DFT results

According to DFT (PBE), a two-dimensional (2D) nanosheet of ZrSSe (on the lattice of SnSSe) has a mean electron effective mass of 0.48 electron masses.